Task: estimate the r2SCAN meta-GGA result for WH (P63/mmc).
Answer: 5d orbital population per W atom (occupied states) 5.1, W 5d-band center vs. E$_F$ (occupied states) -2.77 eV, 1s orbital population per H atom (occupied states) 1.0 and H 1s-band center vs. E$_F$ (occupied states) -8.18 eV

Q: What does r2SCAN meta-GGA give for Al$_5$Ag$_6$ (P1, #1)?
A: The 4d orbital population per Ag atom (occupied states) is 9.8, the Ag 4d-band center vs. E$_F$ (occupied states) is -5.77 eV, the 3p orbital population per Al atom (occupied states) is 2.5 and the Al 3p-band center vs. E$_F$ (occupied states) is -4.11 eV.

Q: What does r2SCAN meta-GGA give for ZrSe$_2$O$_8$ (Pnma, #62)?
A: The 4d orbital population per Zr atom (occupied states) is 1.7, the mean energy of the filled zirconium 4d states measured from the valence band edge is -4.20 eV, the 4p orbital population per Se atom (occupied states) is 1.4, the mean energy of the filled selenium 4p states measured from the valence band edge is -5.71 eV, the 2p orbital population per O atom (occupied states) is 4.9 and the mean energy of the filled oxygen 2p states measured from the valence band edge is -2.47 eV.

Q: What does r2SCAN+rVV10 give for C14H17BrN2 (P21)?
A: The 2p orbital population per C atom (occupied states) is 2.9, the mean energy of the filled carbon 2p states measured from the valence band edge is -4.58 eV, the 1s orbital population per H atom (occupied states) is 0.6, the mean energy of the filled hydrogen 1s states measured from the valence band edge is -5.80 eV, the 2p orbital population per N atom (occupied states) is 4.0 and the mean energy of the filled nitrogen 2p states measured from the valence band edge is -5.80 eV.

Task: estimate the r2SCAN meta-GGA result for Ag2ZnF8 (P4/mcc).
Answer: 3d orbital population per Zn atom (occupied states) 9.9, mean energy of the filled zinc 3d states measured from the valence band edge -3.25 eV, 4d orbital population per Ag atom (occupied states) 8.9, mean energy of the filled silver 4d states measured from the valence band edge -2.99 eV, 2p orbital population per F atom (occupied states) 5.6 and mean energy of the filled fluorine 2p states measured from the valence band edge -2.35 eV

Q: What does r2SCAN meta-GGA give for HfCuNaTeSe$_2$ (Cmcm, #63)?
A: The 3d orbital population per Cu atom (occupied states) is 9.7, the mean energy of the filled copper 3d states measured from the valence band edge is -3.19 eV, the 5d orbital population per Hf atom (occupied states) is 2.7, the 5s orbital population per Te atom (occupied states) is 1.8, the mean energy of the filled tellurium 5s states measured from the valence band edge is -12.02 eV and the 5p orbital population per Te atom (occupied states) is 4.7.

Q: What does r2SCAN meta-GGA give for Fe$_2$Er$_2$Si$_2$C (C2/m, #12)?
A: The 5d orbital population per Er atom (occupied states) is 2.2, the 3d orbital population per Fe atom (occupied states) is 6.9, the Fe 3d-band center vs. E$_F$ (occupied states) is -2.37 eV, the 3p orbital population per Si atom (occupied states) is 3.0, the Si 3p-band center vs. E$_F$ (occupied states) is -3.26 eV and the 2p orbital population per C atom (occupied states) is 3.3.

Task: estimate the r2SCAN meta-GGA result for InZr$_4$N (P2/m, #10).
Answer: 2p orbital population per N atom (occupied states) 4.1 and N 2p-band center vs. E$_F$ (occupied states) -4.86 eV

Task: estimate the r2SCAN meta-GGA result for Y$_5$GeP$_4$ (I4/m, #87).
Answer: 4d orbital population per Y atom (occupied states) 2.0, 4s orbital population per Ge atom (occupied states) 1.4, Ge 4s-band center vs. E$_F$ (occupied states) -7.56 eV, 4p orbital population per Ge atom (occupied states) 3.1, Ge 4p-band center vs. E$_F$ (occupied states) -1.01 eV and 3p orbital population per P atom (occupied states) 4.0

Task: estimate the r2SCAN meta-GGA result for Rh4IrIn5 (P4/mmm).
Answer: 4d orbital population per Rh atom (occupied states) 8.5, Rh 4d-band center vs. E$_F$ (occupied states) -2.46 eV, 5d orbital population per Ir atom (occupied states) 8.2, Ir 5d-band center vs. E$_F$ (occupied states) -2.70 eV, 5s orbital population per In atom (occupied states) 0.9 and In 5s-band center vs. E$_F$ (occupied states) -7.04 eV

Q: What does r2SCAN meta-GGA give for AgPd$_5$Mg$_3$ (P6$_3$/mcm, #193)?
A: The 4d orbital population per Pd atom (occupied states) is 9.6, the Pd 4d-band center vs. E$_F$ (occupied states) is -2.75 eV, the 4d orbital population per Ag atom (occupied states) is 9.9 and the Ag 4d-band center vs. E$_F$ (occupied states) is -4.96 eV.

Q: What does r2SCAN+rVV10 give for Rb2Ag2ZrS4 (C222)?
A: The 4p orbital population per Rb atom (occupied states) is 6.0, the mean energy of the filled rubidium 4p states measured from the valence band edge is -10.74 eV, the 4d orbital population per Ag atom (occupied states) is 9.8, the mean energy of the filled silver 4d states measured from the valence band edge is -3.43 eV, the 4d orbital population per Zr atom (occupied states) is 2.9 and the 3p orbital population per S atom (occupied states) is 4.9.

Task: estimate the r2SCAN meta-GGA result for Zn$_2$Cu$_2$BaAs$_3$ (Cmcm, #63).
Answer: 5p orbital population per Ba atom (occupied states) 6.0, Ba 5p-band center vs. E$_F$ (occupied states) -13.57 eV, 3d orbital population per Cu atom (occupied states) 9.8, Cu 3d-band center vs. E$_F$ (occupied states) -2.79 eV, 3d orbital population per Zn atom (occupied states) 10 and Zn 3d-band center vs. E$_F$ (occupied states) -7.41 eV

Q: What does r2SCAN+rVV10 give for Y$_6$As$_2$PTe$_3$ (C2/m, #12)?
A: The 4d orbital population per Y atom (occupied states) is 2.1, the 4s orbital population per As atom (occupied states) is 1.5, the As 4s-band center vs. E$_F$ (occupied states) is -11.39 eV, the 4p orbital population per As atom (occupied states) is 4.0, the As 4p-band center vs. E$_F$ (occupied states) is -3.30 eV and the 3p orbital population per P atom (occupied states) is 3.9.

Q: What does r2SCAN meta-GGA give for Th$_2$MnN$_4$ (I4/mmm, #139)?
A: The 2p orbital population per N atom (occupied states) is 4.0 and the mean energy of the filled nitrogen 2p states measured from the valence band edge is -2.95 eV.

Task: estimate the r2SCAN+rVV10 result for NiTeSe (P3m1, #156).
Answer: 4p orbital population per Se atom (occupied states) 4.5 and Se 4p-band center vs. E$_F$ (occupied states) -3.74 eV

Q: What does r2SCAN meta-GGA give for LaSi3 (Cmcm)?
A: The 5d orbital population per La atom (occupied states) is 2.3, the La 5d-band center vs. E$_F$ (occupied states) is -2.44 eV, the 4f orbital population per La atom (occupied states) is 0.2, the La 4f-band center vs. E$_F$ (occupied states) is -1.66 eV, the 3p orbital population per Si atom (occupied states) is 2.7 and the Si 3p-band center vs. E$_F$ (occupied states) is -3.08 eV.

Task: estimate the r2SCAN meta-GGA result for HfSr$_2$O$_4$ (I4$_1$/acd, #142).
Answer: 5d orbital population per Hf atom (occupied states) 1.8, mean energy of the filled hafnium 5d states measured from the valence band edge -2.68 eV, 2p orbital population per O atom (occupied states) 5.2 and mean energy of the filled oxygen 2p states measured from the valence band edge -1.44 eV

Q: What does r2SCAN meta-GGA give for LaMgGaGe2 (P3m1)?
A: The 5d orbital population per La atom (occupied states) is 2.1, the La 5d-band center vs. E$_F$ (occupied states) is -2.72 eV, the 4f orbital population per La atom (occupied states) is 0.2, the La 4f-band center vs. E$_F$ (occupied states) is -1.57 eV, the 4s orbital population per Ga atom (occupied states) is 1.1 and the Ga 4s-band center vs. E$_F$ (occupied states) is -6.99 eV.

Q: What does r2SCAN+rVV10 give for NpBe$_2$I$_8$ (C2/m, #12)?
A: The 6d orbital population per Np atom (occupied states) is 2.2, the 5f orbital population per Np atom (occupied states) is 4.0, the mean energy of the filled neptunium 5f states measured from the valence band edge is -1.21 eV, the 5p orbital population per I atom (occupied states) is 5.1 and the mean energy of the filled iodine 5p states measured from the valence band edge is -1.79 eV.

Q: What does r2SCAN meta-GGA give for Cr$_5$S$_4$ (I4/m, #87)?
A: The 3d orbital population per Cr atom (occupied states) is 5.0, the Cr 3d-band center vs. E$_F$ (occupied states) is -2.52 eV, the 3p orbital population per S atom (occupied states) is 4.7 and the S 3p-band center vs. E$_F$ (occupied states) is -5.27 eV.

Task: estimate the r2SCAN meta-GGA result for BiFeSc$_4$ (C2/c, #15).
Answer: 3d orbital population per Sc atom (occupied states) 1.9, Sc 3d-band center vs. E$_F$ (occupied states) -1.43 eV, 3d orbital population per Fe atom (occupied states) 6.9, Fe 3d-band center vs. E$_F$ (occupied states) -2.19 eV, 6s orbital population per Bi atom (occupied states) 1.7 and Bi 6s-band center vs. E$_F$ (occupied states) -11.53 eV

Q: What does r2SCAN meta-GGA give for Pt5Ag4 (I4/mmm)?
A: The 5d orbital population per Pt atom (occupied states) is 9.1, the Pt 5d-band center vs. E$_F$ (occupied states) is -2.64 eV, the 4d orbital population per Ag atom (occupied states) is 9.8 and the Ag 4d-band center vs. E$_F$ (occupied states) is -4.44 eV.

Q: What does r2SCAN+rVV10 give for C20H16Br2CuN8O8 (P-1)?
A: The 3d orbital population per Cu atom (occupied states) is 9.3, the mean energy of the filled copper 3d states measured from the valence band edge is -2.36 eV, the 2p orbital population per C atom (occupied states) is 2.4, the mean energy of the filled carbon 2p states measured from the valence band edge is -5.66 eV, the 2p orbital population per O atom (occupied states) is 4.6 and the mean energy of the filled oxygen 2p states measured from the valence band edge is -4.05 eV.

Task: estimate the r2SCAN meta-GGA result for Ir$_4$ScB (P6/mmm, #191).
Answer: 3d orbital population per Sc atom (occupied states) 1.7, Sc 3d-band center vs. E$_F$ (occupied states) -2.46 eV, 5d orbital population per Ir atom (occupied states) 7.9, Ir 5d-band center vs. E$_F$ (occupied states) -3.40 eV, 2p orbital population per B atom (occupied states) 2.6 and B 2p-band center vs. E$_F$ (occupied states) -5.43 eV

Task: estimate the r2SCAN meta-GGA result for ZnPd$_6$Mn (P4/mmm, #123).
Answer: 3d orbital population per Mn atom (occupied states) 5.4, Mn 3d-band center vs. E$_F$ (occupied states) -2.94 eV, 4d orbital population per Pd atom (occupied states) 9.4, Pd 4d-band center vs. E$_F$ (occupied states) -2.67 eV, 3d orbital population per Zn atom (occupied states) 10 and Zn 3d-band center vs. E$_F$ (occupied states) -7.00 eV

Q: What does r2SCAN+U give for BaCu$_2$P$_2$O$_8$ (P$\bar{1}$, #2)?
A: The 5p orbital population per Ba atom (occupied states) is 6.0, the mean energy of the filled barium 5p states measured from the valence band edge is -10.31 eV, the 3d orbital population per Cu atom (occupied states) is 9.2, the mean energy of the filled copper 3d states measured from the valence band edge is -3.38 eV, the 3p orbital population per P atom (occupied states) is 1.1 and the mean energy of the filled phosphorus 3p states measured from the valence band edge is -5.08 eV.

Q: What does r2SCAN meta-GGA give for K$_4$SiO$_4$ (P2$_1$/c, #14)?
A: The 3p orbital population per K atom (occupied states) is 5.9, the mean energy of the filled potassium 3p states measured from the valence band edge is -12.59 eV, the 3p orbital population per Si atom (occupied states) is 0.9, the mean energy of the filled silicon 3p states measured from the valence band edge is -3.00 eV, the 2p orbital population per O atom (occupied states) is 5.3 and the mean energy of the filled oxygen 2p states measured from the valence band edge is -1.47 eV.

Q: What does r2SCAN meta-GGA give for GaIrNiV (I$\bar{4}$m2, #119)?
A: The 4s orbital population per Ga atom (occupied states) is 1.2, the Ga 4s-band center vs. E$_F$ (occupied states) is -8.14 eV, the 4p orbital population per Ga atom (occupied states) is 2.6 and the Ga 4p-band center vs. E$_F$ (occupied states) is -4.39 eV.

Q: What does r2SCAN meta-GGA give for Li2HPO4 (Pmn21)?
A: The 1s orbital population per H atom (occupied states) is 0.3, the mean energy of the filled hydrogen 1s states measured from the valence band edge is -7.56 eV, the 3p orbital population per P atom (occupied states) is 1.1, the mean energy of the filled phosphorus 3p states measured from the valence band edge is -4.85 eV, the 2p orbital population per O atom (occupied states) is 5.1 and the mean energy of the filled oxygen 2p states measured from the valence band edge is -2.77 eV.

Task: estimate the r2SCAN+rVV10 result for ZrInBa$_2$Se$_5$ (Cmc2$_1$, #36).
Answer: 5p orbital population per Ba atom (occupied states) 6.0, Ba 5p-band center vs. E$_F$ (occupied states) -14.16 eV, 5s orbital population per In atom (occupied states) 1.1, In 5s-band center vs. E$_F$ (occupied states) -7.79 eV, 5p orbital population per In atom (occupied states) 1.6 and 4d orbital population per Zr atom (occupied states) 2.8

Task: estimate the r2SCAN meta-GGA result for Ta$_3$PrO$_9$ (P2$_1$/m, #11).
Answer: 5d orbital population per Pr atom (occupied states) 1.1, mean energy of the filled praseodymium 5d states measured from the valence band edge -2.76 eV, 5d orbital population per Ta atom (occupied states) 2.3, mean energy of the filled tantalum 5d states measured from the valence band edge -3.50 eV, 2p orbital population per O atom (occupied states) 4.9 and mean energy of the filled oxygen 2p states measured from the valence band edge -2.14 eV